r²SCAN+U shifted to the HSE06 gap run on K₂MnIn₂O₆ (space group C2/m) finished: onset of direct absorption at 1 per μm = 3.97 eV, calculated onset above band gap = 0.17 eV, onset of direct absorption at 10 per μm = 4.21 eV, direct absorption at 589 nm = 0.00 per μm, efficiency of an ideal solar cell 0.5 μm thick by direct absorption = 0.0 %
r²SCAN shifted to the HSE06 gap + SOC run on tetragonal bismuth titanate finished: refractive index at long wavelengths = 2.57, electronic permittivity = 6.63, refractive index at 589 nm = 2.71, birefringence at long wavelengths = 0.099, birefringence at 589 nm = 0.125, onset of direct absorption at 1 per μm = 3.50 eV; vs experiment: Bi4Ti3O12 (phase not stated): refractive index 2.59 (single crystal)
DFT (r2SCAN) run on LaNi2Ge3 (space group I4/mmm) finished: volume = 17.6 Å³/atom
hybrid DFT (HSE06) run on Na2LaAtO6 (space group R-3) finished: calculated least direct gap = 3.06 eV, calculated band gap with spin-orbit coupling = 2.81 eV, calculated least direct gap with spin-orbit coupling = 3.11 eV